formula; space group; case; theory; remark; result
bixbyite In2O3; Ia-3; Br on O's site, charge +2, spin 1/2, about C1 symmetry, nucleus: O with 4 In at 2.12 to 2.25 Å, 2.69 Å from the atom with the most spin; HSE06; -; "isotropic ¹⁷O hyperfine coupling a -7.41 MHz; axial ¹⁷O hyperfine coupling b (A∥ = a + 2b) -10.4 MHz; quadrupole coupling eQVzz/h of ¹⁷O -2.16 MHz; field-gradient asymmetry η 0.51; net spin on the atom (in its Voronoi cell) 0.057 electrons; net s spin on the atom (in its PAW sphere) 0.001 electrons"
antipolar orthorhombic (Pbca) HfO2 with Sc on 12.5% of the cation sites and compensating vacancies on 3.12% of the O sites; -; clamped to the polar phase's (111) plane at +2% biaxial strain, in its own lowest orientation, one quasi-random Hf28Sc4O62 cell; PBEsol; not checked against measurements; energy relative to the polar Pca21 film -2.1 meV per formula unit
sinoite (Si2N2O); -; B_Si-P_Si complex, charge +1, spin 1/2, about C1 symmetry, nucleus: O with 1 B at 1.43 Å and 1 Si at 1.62 Å, 2.47 Å from the atom with the most spin; HSE06; not fully relaxed; net p spin on the atom (in its PAW sphere) 0.044 electrons
chlorinated rutile TiO2(110), with 2.6 terminal Cl and 2.6 bridging Cl per nm²; -; C atom (bonded to 3 H and O) of intact adsorbed MeOH, at a coverage of 0.87/nm²; PBEsol ΔSCF on r2SCAN+rVV10 geometries; not checked against measurements; core-level C 1s binding-energy shift (relative to C bonded to 3 H and O in gaseous MeOH) -0.07 eV
amorphous Al2O3 on amorphous InGaZn4O7; -; "O atom (bonded to 3 Al at 1.77 to 1.79 Å; 1.7 Å from the defect's centre; 3.7 Å into the amorphous Al2O3 from the interface) at an O vacancy with added H (charge +3; 3.7 Å into the amorphous Al2O3 from the interface) in a stack"; HSE06 ΔSCF; "atoms' shifts narrowly missed their lab check; one small model of the interface; includes a wider rearrangement of the stack; atoms move off their sites; the passivant doesn't stay bonded at the defect; a lower structure may be missing"; core-level O 1s binding-energy shift (relative to the same atom without the defect) 1.45 eV
In-Zn-O in the amorphous phase (In:Zn at. ratio 1:1); -; "In atom (bonded to 6 O; 3.64 Å from the defect) at an O vacancy holding one H (charge +1; as H on metal; the missing O was bonded to 2 In and 2 Zn; nearest metals Zn at 1.9 Å, In at 2.1 Å, In at 2.2 Å, Zn at 2.3 Å and Zn at 3.0 Å)"; HSE06 on r2SCAN geometries; "such values missed their lab check, which had only other elements; a learned potential made the glass"; quadrupole coupling C_Q of ¹¹⁵In 152 MHz
clean amorphous InGaZnO4 surface; -; one impact of a neutral 35 eV Ar atom, normal incidence, aimed at a point 0.1 Å from the middle of the widest gap between the top atoms, trajectory passing 1.13 Å from O 1.8 Å below the top and 1.83 Å from Zn 2.4 Å below the top, slab at 0 K, depth measured down from the host's highest atom, negative above it; r2SCAN molecular dynamics; "one trajectory, not a mean; a learned potential made the glass"; distance from the projectile to its nearest atom (at 351 fs) 3.78 Å
Ni3Si; Pm-3m; Ge_Si center; optB86b-vdW on r2SCAN geometries; not checked against measurements; solution energy (against bulk Ge and bulk Si) 0.66 eV
Ni_ad on free-standing ML 2H-MoS2 at 4% tensile biaxial strain; -; -; rev-vdW-DF2; not checked against measurements; binding energy of the free neutral atom to the sheet (positive if bound) 3.58 eV
monoclinic ZrO2; P21/c; Mn on Zr's site, net spin 3 μB at charge 0 and 4 μB at charge -1; r2SCAN; "the host also self-traps holes; such barriers missed their lab check, and real ones can be far lower"; "classical capture barrier from the configuration-coordinate curves (hole capture at charge -1) 0.12 eV; Marcus capture barrier (hole capture at charge -1) 0.08 eV"
the aqueous cleavage of the Si-Si bond of SiH2(SiH3)-SiH3 (a cluster model of silicon) by HF; -; 2 further explicit waters, etchant at 1 mol/L, associative path; ωB97M-V/SMD//B3LYP-D4; "this method missed its lab check; the change with temperature is unreliable"; "Gibbs energy barrier at 80 °C (largest rise from the reactants or any minimum reached first) 129.3 kJ/mol; log10 of the Eyring rate per bond in s⁻¹ (80 °C, 1 mol/L of etchant) -6.3"
transition state for gas-phase abstraction from Sn(CH3)4 by atomic chlorine to give Sn(CH2)(CH3)3 and HCl; -; doublet pathway; ωB97X-D3(BJ); -; "magnitude of the imaginary frequency 964 cm-1; total Hirshfeld charge on the first reactant's atoms 0.19 e; net spin population on the first reactant's atoms 0.67"
reaction Si(OH)2(OSiH3)(CH2NH2) + H3PO4 → Si(OH)2(CH2NH2)(OP(O)(OH)2) + SiH3(OH) in aqueous solution; -; solutes in molecular (undissociated) form, 1 M in pure water, implicit solvation only; ωB97M-V/C-PCM//B3LYP-D4; checked against only a few measurements; Gibbs energy of reaction at 25 °C -40.4 kJ/mol
4H-SiC; -; Re_Si center, 4H polytype, charge +2, spin 1/2, on the quasi-cubic site of Si, about C1 symmetry, nucleus: Si with 4 C at 1.86 to 1.92 Å, 3.11 Å from the atom with the most spin, mean of 3 alike; DD-PBE0 on HSE06 geometries; the isotropic part lacks core polarization; "isotropic ²⁹Si hyperfine coupling a -50.1 MHz; axial ²⁹Si hyperfine coupling b (A∥ = a + 2b) -4.41 MHz"
MeOH adsorbed on β-Si3N4(0001) with 6.0 Cl and 6.0 NH per nm²; -; associative (non-dissociative) adsorption at 0.67 nm⁻²; r2SCAN+rVV10; -; "net Bader charge on the adsorbate -0.01 e; vacuum level shift on adsorption -0.05 eV"
substitutional N on an O site near the amorphous HfO2/amorphous SiO2 interface; -; 1.3 Å into the amorphous HfO2 from interface 1, at a site bonded to 3 Hf, Fermi level at the VBM of amorphous HfO2, against N2 molecules and O2 molecules; HISS; "one site in one model; includes a wider rearrangement of the stack; an unsure charge correction; not checked against measurements"; formation energy (charge +3) -1.77 eV
O-vacancy defect near the interface between HfSiO4 and Si(001); -; 2.9 Å deep in a-HfSiO4 on the lower Si(001) face, interface 2, 3 Hf neighbours; HISS; "one site in one model; a metastable level in HSE06; includes a wider rearrangement of the stack; the carrier is trapped on other atoms nearby; not converged with the cell's size; a lower structure may be missing; the same calculation in HSE06 missed its lab check"; transition level above valence band of Si (+2/+1) 1.27 eV
interstitial Al in amorphous Ge2As3Se5; -; defect charge +1, ensemble average over cells; r2SCAN; "not checked against measurements; a learned potential made the glass; a saddle is unconfirmed; the guest binds to a flaw of the glass in some cells; a lower path may be missing"; barrier to migrate 10 Å from its lowest site 2.64 eV
wurtzite GaN; -; Be_Ga-V_Ga complex, charge -1, spin 3/2, about C1 symmetry, nucleus: Ga with 4 N at 1.93 to 1.96 Å, 4.75 Å from the atom with the most spin; PBEsol on HSE06 geometries; -; "quadrupole coupling eQVzz/h of ⁶⁹Ga 11.2 MHz; net spin on the atom (in its Voronoi cell) -0.001 electrons"
gas-phase formation of Rh(OOH)F5 and HF from RhF6 and H2O2 by protonolysis; -; -; ωB97X-D3(BJ); "spin-contaminated; a ground state's spin is unsure; a species has a lower, rearranged form"; "Rh-O distance (new bond in the first product) 2.10 Å; Rh-O Mayer bond order (new bond in the first product) 0.42; Hirshfeld charge on the Rh in the first product 0.87 e"
gaseous SnO2; -; name: tin dioxide; binary-encounter-Bethe (BEB) theory on G0W0 levels//ωB97X-D3(BJ); this method missed its lab check; peak total electron-impact ionization cross section 7.18 Å²
tetragonal BaTiO3; P4mm; Gd on Ti's site; HSE06; "the perfect host is probably unstable at 0 K; not checked against measurements"; "highest stable charge 1 e; lowest stable charge -1 e"
In-Zn-O in the amorphous phase (In:Zn at. ratio 1:3); -; "O atom (bonded to 1 In and 3 Zn; 1.98 Å from the defect) at an O vacancy (charge +2; the missing O was bonded to 2 In and 2 Zn; nearest metals Zn at 2.1 Å, Zn at 2.5 Å, In at 2.5 Å, Zn at 2.9 Å and In at 2.9 Å)"; HSE06 on r2SCAN geometries; "such values missed their lab check; a learned potential made the glass; includes a lasting rearrangement of the glass"; quadrupole coupling C_Q of ¹⁷O 2.85 MHz
Co_Al substitutional defect at the coincidence interface between RuAl(110) and O-terminated SiO2(0001) (α-quartz); -; interfacial solute density of one atom per 1.26 nm², 10:6 surface cells in coincidence at 0°, SiO2 side strained by 1.1% and -1%; r2SCAN; "not checked against measurements; an idealized interface, with no sites tried inside the SiO2; the partner has distorted; the host has moments that may be an artifact; the interface was relaxed in a higher electronic state; may depend strongly on the coverage; the conductor would break within itself first; the fracture surfaces are metastable; the bare oxygen-rich face may have a lower form"; free-surface segregation energy from a substitutional site in bulk RuAl (negative if bound) (solute on the RuAl fracture surface) -0.43 eV
Mg diffusion along the coincidence interface of Cu(111) with O-terminated α-quartz SiO2(0001); -; matched at 4:1 surface cells, rotated by 0°, SiO2 strained by 2.8% and 2.8%; RPBE; "the same calculation in r2SCAN missed its lab check; an idealized interface; the defect probably lies lower away from the interface"; segregation energy from its most stable site in bulk Cu (negative if bound) -2.66 eV
Al2O3-covered GaN(0001); -; "N atom (bonded to 4 Ga at 1.89 to 1.96 Å; 3.4 Å from the defect's centre; 1.6 Å into the GaN from the interface at the Ga face (0001) of GaN) at an N vacancy with added F (charge 0; 0.4 Å into the GaN from the interface at the Ga face (0001) of GaN) in a stack"; r2SCAN ΔSCF on HSE06 geometries; "atoms' shifts narrowly missed their lab check; one small model of the interface; the glass has partly ordered"; core-level N 1s binding-energy shift (relative to the mean line inside the GaN without the defect) 0.21 eV
amorphous Ta2O5 with 4.7 OH per nm²; -; "surface O atom (bonded to 2 Ta, and to Ta of the adsorbate; 1.9 Å below the adsorbate-free surface's top heavy atom) beside the adsorbed product of the step O-Ta(NMe2)4* + H2O → O-Ta(NMe2)3(OH)* + HNMe2 (earlier: Ta(NMe2)5 binds at O-H and loses NMe2 as HNMe2), coverage 0.79 per nm²"; r2SCAN on r2SCAN+rVV10 geometries; "one small patch, and a learned potential made the glass; the surface is metastable, as it has a lower form; the product may have lower forms"; "Bader charge of O (ground state) -1.26 e; Bader charge of O (with the core hole, counting its charge) -0.78 e"
gaseous AsH2(NiPr2)⁻; -; doublet, anion of: (diisopropylamino)arsine; ωB97X-D3(BJ); the ion is at best metastable; "As-H distance (center to ligand) 1.522 Å; As-N distance 2.659 Å; H-As-H angle 93 degrees; H-As-N angle 86 degrees"
In-Ga-O in the amorphous phase (In:Ga at. ratio 1:2); -; "Ga atom (bonded to 4 O; 3.80 Å from the defect) at interstitial H (charge +1; as a hydroxyl; nearest metals Ga at 2.5 Å, Ga at 2.7 Å, Ga at 2.7 Å, In at 2.7 Å and Ga at 3.3 Å)"; LAK on r2SCAN geometries; "such values missed their lab check; a learned potential made the glass"; quadrupole coupling C_Q of ⁷¹Ga 10.3 MHz
bare W(110); -; "band of the rock of CH2 bonded to C and S (mixed with the rock of CH3 bonded to C; one mode per cell) at the reacting site after the step EtSH → SEt* + H* (EtSH dissociates at a bond to H), 1.1 nm² cell"; r2SCAN+rVV10; "not checked against measurements; the product may have lower forms"; infrared intensity (per cell, field normal to the surface) 0.0 km/mol
ZB GaAs; -; N_As-Si_Ga complex, charge 0, spin 1/2, about Cs symmetry, nucleus: Ga with 4 As at 2.44 to 2.51 Å, 4.3 Å from the atom with the most spin, mean of 2 alike; DD-PBE0 on HSE06 geometries; "this charge is never the stable one; probably depends on the cell's size"; net spin on the atom (in its Voronoi cell) 0.026 electrons
cluster of 3 Nb atoms on adsorbate-free Ge(100) in the p(2×2) buckled-dimer reconstruction; -; lowest-energy isomer identified, without surface reaction; r2SCAN+rVV10; "this method missed its lab check; may include a change of the surface itself; an atom lies within the surface; rests on an intact structure that is metastable against reacting with the surface; the flat form isn't level"; energy to detach one atom as an isolated adatom 0.57 eV